{"compound": "Ga vacancy with added 3 H near the interface of pseudomorphic Al0.25Ga0.75N on GaN(0001)", "system": "4.2 Å into the Al0.25Ga0.75N from interface 1, the Ga face, (0001), of GaN against Al0.25Ga0.75N", "method": "r2SCAN", "remark": "one site in one model; shallow levels aren't counted", "thermodynamically stable charge state for E_F at the GaN valence band maximum [e]": 1, "q (E_F at GaN CBM) [e]": 0.00}
{"compound": "H-terminated Si(111) (one H per surface Si atom)", "system": "etch step (*Si)3SiH + OH(g) → (*Si)3Si• + H2O(g) (OH• taking H), 1.15 nm² cell", "method": "HSE06-D3(BJ)//r2SCAN+rVV10", "remark": "not checked against measurements", "overall reaction energy (isolated reactants to isolated products) [eV]": -1.82, "reaction energy from separated reactants to adsorbed products [eV]": -1.98, "desorption energy E_des of the volatile product [eV]": 0.15}
{"compound": "N-terminated ε-TaN(10-11) with Mo in place of one N atom 0.8 Å below the surface", "system": "Mo relaxes off the site", "method": "BEEF-vdW on rescaled rev-vdW-DF2 geometries", "remark": "the same calculation in rev-vdW-DF2 missed its lab check on pure metals", "substitution energy of Mo for N, Mo from solid Mo, N returned to gaseous NH3 minus 3/2 H2 [eV]": 2.68}
{"compound": "amorphous In-Ga-Zn oxide (In:Ga:Zn = 1:3:2)", "system": "O atom (bonded to 1 In and 2 Ga; 2.53 Å from the defect) at an O vacancy (charge +2; the missing O was bonded to 1 In, 2 Ga and 1 Zn; nearest metals In at 2.0 Å, Ga at 2.3 Å, Zn at 2.4 Å, Ga at 2.4 Å and In at 2.7 Å)", "method": "r2SCAN", "remark": "not checked against measurements; a learned potential made the glass; includes a lasting rearrangement of the glass; without the cell's charged background, about 0.2 eV higher per unit of positive charge; with the core hole its sign may differ", "O 1s binding energy shift in the initial-state approximation, relative to the O mean in the pristine film [eV]": 0.19, "change in the atom's initial-state O 1s binding energy on introducing the defect [eV]": 0.44}
{"compound": "Mo substituting for Al at the Σ9 (221)[1-10] symmetric tilt grain boundary in CsCl-type NiAl", "system": "one solute atom per 0.74 nm²", "method": "PBEsol", "remark": "not checked against measurements; the cut leaves faces that lie above the crystal's plain ones", "Rice-Wang ΔW_sep per solute, most favorable free-surface site on either side of the fracture (< 0 embrittling) [eV]": 0.04}
{"compound": "H-adsorbed Rh(100) (θ = 27.9 H/nm², initially adsorbate-free surface)", "system": "removal of one surface atom as Rh(g), 1.15 nm² cell", "method": "rev-vdW-DF2//r2SCAN+rVV10", "remark": "not checked against measurements; an upper bound; r2SCAN+rVV10's magnetism here may be an artefact", "removal energy of the most easily removed site found, with surface species providing any ligands [eV]": 7.90}
{"compound": "GaP:Te (F-43m, N_Te = 3.9×10²⁰ cm⁻³, 1.56% of P sites)", "system": "periodic array of neutral dopants, at the undoped r2SCAN lattice, no spin-orbit coupling", "method": "TASK on r2SCAN geometries", "remark": "the same calculation in HSE06 missed its lab check; the sampled k-points may miss some valleys", "m*_opt (undoped host + jellium, same electron concentration) [m_e]": 0.359, "unscreened free-carrier plasma energy of the undoped crystal with as many electrons and a uniform neutralising background [eV]": 1.22}
{"compound": "the product complex of the gas-phase ligand exchange TiBr4 + Ga(CH3)3 → Ti(CH3)Br3 + Ga(CH3)2Br", "system": "singlet", "method": "ωB97X-D3(BJ)", "gallium–bromine distance for the bond that the reaction forms [Å]": 2.48, "Mayer bond order for the gallium–bromine bond established in the course of the reaction": 0.51}
{"compound": "H-covered GaN(000-1)", "system": "neutral As atom on N's site, H on three top atoms in four, 1.05 nm² cell", "method": "r2SCAN+rVV10", "mean length of the As atom's bonds to the host (in the top atomic layer (a covered site)) [Å]": 2.35, "mean As–host bond length in the top atomic layer (a threefold site) [Å]": 2.37, "mean distance from As in the third atomic layer to its bonded host neighbours [Å]": 2.29, "fifth-layer mean As–host bond length [Å]": 2.26}
{"compound": "amorphous indium gallium zinc oxide with an atomic ratio of In:Ga:Zn = 4:1:1", "system": "O atom (bonded to 2 Ga and 1 Zn; 3.28 Å from the defect) at an O vacancy holding one H (charge -1; as H on metal; the missing O was bonded to 2 In, 1 Ga and 1 Zn; nearest metals Zn at 2.0 Å, In at 2.2 Å, In at 2.3 Å, Ga at 2.5 Å and Ga at 3.3 Å)", "method": "r2SCAN", "remark": "such values missed their lab check; a learned potential made the glass; it may ionize in a larger cell; metals trap two of the electrons, and in HSE06 such forms are almost never as stable as charge +1", "NQCC C_Q for ¹⁷O [MHz]": 5.11, "quadrupole asymmetry parameter η": 0.60}
{"compound": "amorphous In-Ga-Zn oxide (In:Ga:Zn = 1:4:1)", "system": "O atom (bonded to 1 In and 2 Ga; 2.67 Å from the defect) at an O vacancy holding one H (charge -1; as H on metal; the missing O was bonded to 3 Ga; nearest metals Ga at 1.6 Å, Ga at 1.7 Å, Ga at 2.1 Å, Ga at 3.4 Å and Ga at 3.5 Å)", "method": "r2SCAN", "remark": "not checked against measurements; a learned potential made the glass; metals trap two of the electrons, and in HSE06 such forms are almost never as stable as charge +1; without the cell's charged background, about 0.2 eV higher per unit of positive charge; with the core hole its sign may differ", "O 1s binding energy shift in the initial-state approximation, relative to the O mean in the pristine film [eV]": -0.08, "change in the atom's initial-state O 1s binding energy on introducing the defect [eV]": 0.01}
{"compound": "the reaction IrF5* → IrF4* + F* on Ir(100)", "method": "r2SCAN+rVV10//rev-vdW-DF2", "remark": "this method puts whole depositions too far uphill", "reaction energy for separately adsorbed reactants and products [eV]": -0.47}
{"compound": "monoclinic Ga2O3", "system": "calcium atom occupying a gallium lattice site complexed with a hydrogen interstitial, charge +1, spin 1/2, on the Ga site with 6 O at a mean 2.00 Å, about C1 symmetry, nucleus: O with 3 Ga at 1.86 to 1.95 Å, 2.77 Å from the atom with the most spin", "method": "DD-PBE0 on HSE06 geometries", "¹⁷O isotropic hyperfine coupling constant [MHz]": -7.40, "¹⁷O dipolar hyperfine coupling T (A∥ = a_iso + 2T) [MHz]": -6.66, "¹⁷O quadrupole coupling constant [MHz]": 6.71, "spin density integrated over the atom's Voronoi cell [electrons]": 0.035}
{"compound": "La-doped HfO2/SiO2/Si(001)", "system": "O atom (bonded to 2 Si at 1.64 Å with an angle of 142°; 2.1 Å from the defect's centre; at the Si/SiO2 interface at the channel's lower face) at a Si dangling bond (backed by two Si and one O) with added Cl (charge 0; 0.4 Å into the amorphous SiO2 from the Si/SiO2 interface at the channel's lower face) in a stack", "method": "r2SCAN ΔSCF on HSE06 geometries", "remark": "atoms' shifts narrowly missed their lab check; one small model of the interface", "O 1s CLS vs. the same atom with the defect absent [eV]": 0.06}
{"compound": "amorphous InGaZnO4 with a low mass density of 4.75 g cm⁻³", "system": "Ga atom (bonded to 4 O; 3.92 Å from the defect) at interstitial H (charge -1; as a hydroxyl; nearest metals Zn at 2.6 Å, Zn at 2.7 Å, In at 3.0 Å, Ga at 3.5 Å and In at 3.8 Å)", "method": "LAK on r2SCAN geometries", "remark": "such values missed their lab check; a learned potential made the glass; the structure isn't a minimum in HSE06; metals trap two of the electrons, and in HSE06 such forms are almost never as stable as charge +1; includes a lasting rearrangement of the glass; the sign means little, as η is near 1", "⁷¹Ga QCC (C_Q) [MHz]": 11.7}
{"compound": "pristine TiN(100)", "system": "band of the Mo-Cl stretch of Cl bonded to Mo and Ti (mixed with the motion of the slab's own bonds; 2 modes per cell) at the reacting site after the step MoO2Cl2 → MoO2Cl* + Cl*, 1.2 nm² cell", "method": "PBEsol", "remark": "such values missed their lab check in r2SCAN+rVV10; the product may have lower forms; less sure, as it couples to atoms that were held", "harmonic band position averaged over modes with intensities as weights [cm-1]": 341}
{"compound": "reaction Ni(acac)2(g) + SiH3Cl(g) → NiSi(s) + 2 Hacac(g) + HCl(g)", "system": "Hacac: acetylacetone (enol), acac: acetylacetonate", "method": "optB88-vdW//rev-vdW-DF2", "remark": "this method missed its lab check, putting depositions too far uphill", "electronic energy of reaction [eV]": -0.58, "reaction free energy at 200 °C with each gas at 1 bar [eV]": -1.27, "reaction free energy at 300 °C with each gas at 1 bar [eV]": -1.42, "reaction free energy at 400 °C with each gas at 1 bar [eV]": -1.58}
{"compound": "pristine AlN (10-10) facet", "system": "N atom (in C10H24N3W; bonded to C and W) of reacted W(NtBu)2(NMe2)2 (split into C10H24N3W (on Al and N) and C2H6N (on Al)), coverage 0.59 per nm²", "method": "HSE06 ΔSCF on r2SCAN+rVV10 geometries", "remark": "not checked against measurements; other products may be lower", "core-level N 1s binding-energy shift (relative to N bonded to C and W in gaseous W(NtBu)2(NMe2)2) [eV]": 0.97}
{"compound": "AlN (space group P63mc) doped with 3.0×10²¹ cm⁻³ Se (6.25% of the N sublattice)", "system": "periodic array of neutral dopants, at the undoped r2SCAN lattice, no spin-orbit coupling", "method": "TASK on r2SCAN geometries", "remark": "not checked against measurements; the structure may be peculiar to so small a cell", "valence-band shift ΔE_v relative to the undoped crystal, aligned at the host cores [eV]": 0.058, "Bloch spectral weight of the VB edge [%]": 89, "VBM weight on Se [%]": 11, "spin splitting at the top of the valence band (E_minority − E_majority) [eV]": 0.027}
{"compound": "fluorine interstitial defect in a-In-Ga-O, In/Ga = 2/1", "system": "at a site where it rests at charge -1 as a fluoride ion, with F bonded to Ga at 1.98 Å, In at 2.26 Å, Fermi level at the conduction band minimum, against ½F2", "method": "DD-PBE0", "remark": "a learned potential made the glass; not checked against measurements; one site in one model", "formation energy in charge state -1 [eV]": -3.25}
{"compound": "diamond-cubic Ge", "space_group": "Fd-3m, cubic", "system": "carbon-vacancy complex, at the measured lattice, charge -2, spin 1, about Cs symmetry, nucleus: Ge with 1 C at 1.99 Å and 3 Ge at 2.48 to 2.51 Å, 1.99 Å from the atom with the most spin, mean of 3 alike", "method": "PBEsol on HSE06 geometries", "spin density integrated over the atom's Voronoi cell [electrons]": 0.004}
{"compound": "amorphous Ta2O5 with 4.7 OH per nm²", "system": "etch step *Ta + *OH + HCl(g) → *Ta-Cl + H2O(g) (HCl turning OH into H2O), 1.27 nm² cell", "method": "r2SCAN+rVV10", "remark": "one patch of a glass that a learned potential made; the saddle covers only a later part of the step; the surface is metastable, as it has a lower form", "Ta-Cl separation at the saddle point (bond formed in the reaction) [Å]": 3.15, "O-H separation at the saddle point (bond formed in the reaction) [Å]": 1.03, "interatomic Cl-H distance in the activated complex (bond cleaved by the reaction) [Å]": 1.87, "interatomic O-Ta distance in the activated complex (bond cleaved by the reaction) [Å]": 2.20, "ω_imag at the TS, lower bound on its absolute value [cm-1]": 71}
{"compound": "reaction NbF5* → NbF4* + F* on Si-terminated NbSi2(10-12) precovered with 13.7 F per nm²", "system": "1.53 nm² cell", "method": "harmonic transition-state theory on RPBE//rev-vdW-DF2", "remark": "the surface itself rearranges; an adsorbed state may be short-lived; it may split as it lands; the layer rearranges into a higher form than its reference, and a lower one may exist; may include a further rebuilding of the surface; no saddle, and the path may rise further; may be too fast, as any rise to the separated fragments isn't counted; the reactant is unbound in this method, so this means little", "log₁₀ of the forward rate constant k_f (s⁻¹) at 200 °C": -37.2, "log₁₀ of the forward rate constant k_f (s⁻¹) at 300 °C": -29.0, "log₁₀ of the forward rate constant k_f (s⁻¹) at 400 °C": -23.3}
{"compound": "Si on C's site near the interface of SiO2 on the polar faces of 4H-SiC (model 3)", "system": "0.7 Å into the 4H-SiC from interface 1, the Si face, (0001), of 4H-SiC against SiO2, at a site bonded to 4 Si", "method": "HSE06", "remark": "one site in one model", "net spin moment of the cell at charge +2 [Bohr magnetons]": 0.00, "nearest-neighbour distance of the Si atom (Si–O), q = +2 [Å]": 1.834, "IAO partial charge on Si (charge state +2) [e]": 0.21}
{"compound": "Ge vacancy near the HfO2/Ge(001) interface", "system": "1.8 Å into the Ge from interface 1, the upper (001) face of Ge against HfO2, at a site bonded to 4 Ge", "method": "HSE06", "remark": "one site in one model", "net spin moment of the cell at charge -1 [Bohr magnetons]": 1, "shortest Ge–Ge internuclear distance across the vacancy with defect charge q = -1 [Å]": 3.12, "maximum on-site spin moment from Hirshfeld partitioning, on Ge, charge state -1 [Bohr magnetons]": 0.35}
{"compound": "fluorinated (001)-oriented m-HfO2 slab with 7.6 bridge-bonded F atoms per nm²", "system": "surface Hf atom (bonded to 4 O and 2 F, and to Cl of the adsorbate; 1.0 Å below the adsorbate-free surface's top heavy atom) beside intact adsorbed TiCl4, coverage 0.95 per nm²", "method": "PBEsol ΔSCF on r2SCAN+rVV10 geometries", "remark": "its lab check passed, but had no case like this; one of several forms of this termination; the surface is metastable, as it has a lower form; its calibration, in a metal, may not carry over; less sure for a transition metal in a compound", "Hf 4f7/2 core ionization energy (relative to the vacuum level of the surface with no adsorbate, calibrated using one experimental peak) [eV]": 22.20}
{"compound": "interstitial C at the coincident interface between NiSi2(111) with Si termination and TiN(111) with N termination", "system": "one solute atom per 0.88 nm², matched at 7:12 surface cells, rotated by 10.9°, TiN strained by -2.8% and -2.8%", "method": "RPBE", "remark": "the same calculation in r2SCAN missed its lab check; an idealized interface, with no sites tried inside the TiN; the conductor would break within itself first; the fracture surfaces are metastable", "solute-induced change in the work of separation per solute atom in the Rice-Wang model, solute on the TiN side after fracture (negative = embrittling) [eV]": -0.91}
{"compound": "interstitial B atom at the Σ11 (113)[1-10] symmetric tilt boundary of fluorite-structured CoSi2", "system": "one solute atom per 0.94 nm²", "method": "PBEsol", "remark": "not checked against measurements; it's nearly two separate defects in one place", "segregation energy from its most stable form, which pushes one Co off its site into an interstice, in bulk CoSi2 (negative if bound) (most stable site) [eV]": 0.00}
{"compound": "orthorhombic Sb2Se3", "system": "carbon atom occupying a selenium lattice site, on the 4c site with 3 Sb neighbours at a mean 2.87 Å, with the pure elements as reservoirs", "method": "HSE06", "remark": "not checked against measurements", "E_form (E_F at midgap) [eV]": 4.26, "favoured charge state with the Fermi energy at the middle of the band gap [e]": -2, "formation energy in the +4 charge state with the Fermi level at the valence band maximum [eV]": 1.97, "formation energy in the +2 charge state with the Fermi level at the valence band maximum [eV]": 2.90, "formation energy in the -2 charge state with the Fermi level at the valence band maximum [eV]": 5.71}
{"compound": "amorphous In-Ga-Zn oxide (In:Ga:Zn = 1:1:2)", "system": "O atom (bonded to 1 In, 1 Ga and 2 Zn; 2.59 Å from the defect) at an O vacancy with one H 2.4 Å away (charge -1; as H on metal; the missing O was bonded to 1 In, 1 Ga and 2 Zn; the metals nearest to the vacant site are Zn at 1.5 Å, Zn at 1.6 Å, In at 2.0 Å, Ga at 3.0 Å and Ga at 3.6 Å)", "method": "HSE06 on r2SCAN geometries", "remark": "such values missed their lab check; a learned potential made the glass; it may ionize in a larger cell; metals trap two of the electrons, and in HSE06 such forms are almost never as stable as charge +1; includes a lasting rearrangement of the glass", "NQCC C_Q for ¹⁷O [MHz]": 2.61}
{"compound": "freestanding (110)-oriented rutile TiO2 (P42/mnm) film 6 cation layers thick", "system": "2×1 cell, bare, doped with 1 Y for Ti and 1 interstitial H per 38 Å² cell, dopants in the second cation layer", "method": "LDA on r2SCAN+rVV10 geometries", "remark": "the same calculation in r2SCAN+rVV10 missed its lab check", "yttrium segregation energy with respect to the slab center (negative values favor segregation) [eV per Y]": -0.062}
{"compound": "amorphous In-Zn oxide (In:Zn = 5:1)", "system": "O atom (bonded to 4 In; 2.85 Å from the defect) at interstitial H (charge +1; as a hydroxyl; nearest metals In at 2.6 Å, In at 2.6 Å, In at 2.6 Å, In at 2.8 Å and Zn at 2.8 Å)", "method": "r2SCAN", "remark": "such values missed their lab check; a learned potential made the glass; includes a lasting rearrangement of the glass", "NQCC C_Q for ¹⁷O [MHz]": -2.53, "quadrupole asymmetry parameter η": 0.71}